AgAlSe2 (silver aluminum diselenide) (space group No. 8) was studied in AM05, where its average DOS within approximately ±0.4 eV of the Fermi level equals 0.147 states/eV per atom.

CaCu2O3 (space group No. 59) (+1% equibiaxial strain in (001), other strain components zero) was studied in HSE06 hybrid DFT, where its average DOS within approximately ±0.4 eV of the Fermi level equals 0.203 states/eV per atom, its energy difference ΔE with respect to the unstrained lattice equals 1.911 meV/atom and its mean biaxial stress (tension positive) equals 2.401 GPa.

MgTa3Fe8 (space group No. 160) was studied in r2SCAN meta-GGA, where its average DOS within approximately ±0.4 eV of the Fermi level equals 0.660 states/eV per atom, its degree of spin polarisation around E_F equals 8.41 % and its highest spin moment of any atom equals 2.403 μ_B.

Ga5AlN4Sb2 (space group No. 156) was studied in DFT (PBEsol), where its average DOS within approximately ±0.4 eV of the Fermi level equals 0.197 states/eV per atom.

Within rVV10, Nb3Pd4Si4 (space group No. 71) is found to have an average DOS within approximately ±0.4 eV of the Fermi level of 0.591 states/eV per atom.

SrMnRhAs2 (space group No. 22) was studied in r2SCAN meta-GGA, where its average DOS within approximately ±0.4 eV of the Fermi level equals 0.442 states/eV per atom and its highest spin moment of any atom equals 3.273 μ_B.

Ta2MoWPt2Al10 (space group Fmm2) (at 5 GPa) was studied in DFT (PBEsol), where its average DOS within approximately ±0.4 eV of the Fermi level equals 0.411 states/eV per atom.

AuCu3-type YTl3 (space group No. 221) was studied in r2SCAN+SOC, where its average DOS within approximately ±0.4 eV of the Fermi level equals 0.485 states/eV per atom.

Within GAM, SbGa5N5As (space group No. 156) is found to have an average DOS within approximately ±0.4 eV of the Fermi level of 0.078 states/eV per atom.

Sb3Al5PAs7 (space group No. 160) was studied in r2SCAN+rVV10, where its average DOS within approximately ±0.4 eV of the Fermi level equals 0.234 states/eV per atom.

Within HSE06 hybrid DFT, Ti2NbMoSe8 (space group No. 8) (+1.5% equibiaxial strain in (100), other strain components zero) is found to have an average DOS within approximately ±0.4 eV of the Fermi level of 0.177 states/eV per atom, a degree of spin polarisation around E_F of 9.79 % and a highest spin moment of any atom of 0.523 μ_B.

Within r2SCAN meta-GGA, La3TiAl2O9 (space group No. 164) ((11-20) in-plane biaxial strain of -1.5%) is found to have an average DOS within approximately ±0.4 eV of the Fermi level of 0.148 states/eV per atom, a degree of spin polarisation around E_F of 76.00 %, a highest spin moment of any atom of 0.707 μ_B, an energy difference ΔE with respect to the unstrained lattice of 0.927 meV/atom and a mean biaxial stress (tension positive) of -5.528 GPa.

Within r2SCAN meta-GGA, Pt2GaS3 (space group No. 8) (same cell size and shape as Ni2GaS3) is found to have an average DOS within approximately ±0.4 eV of the Fermi level of 0.317 states/eV per atom.

La4Ni3O8 (La-438) (space group No. 139) (external pressure of 8 GPa) was studied in DFT (PBEsol), where its average DOS within approximately ±0.4 eV of the Fermi level equals 0.290 states/eV per atom.

RuCo2IrRh2Al6 (space group No. 25) was studied in HSEsol, where its average DOS within approximately ±0.4 eV of the Fermi level equals 0.132 states/eV per atom.

Pd5AuSb3 (space group No. 193) (external pressure of 2.5 GPa) was studied in r2SCAN+SOC, where its average DOS within approximately ±0.4 eV of the Fermi level equals 0.378 states/eV per atom.